First-principles data

β-gallium oxide in #12, Hf–Zn complex (Hf(Ga)–Zn(Ga)), charge +1, spin 1/2, on the Ga site with 4 O at a mean 1.84 Å and the Ga site with 6 O at a mean 2.00 Å, about C1 symmetry, nucleus: Ga with 6 O at 1.92 to 2.06 Å, 2.02 Å from the atom with the most spin by DFT-HSE06 (remark: the isotropic part lacks core polarization) → smallest-magnitude principal value of the ⁶⁹Ga hyperfine tensor -48.4 MHz, intermediate-magnitude principal value of the ⁶⁹Ga hyperfine tensor -48.5 MHz, ⁶⁹Ga principal hyperfine coupling constant (largest in magnitude) -48.9 MHz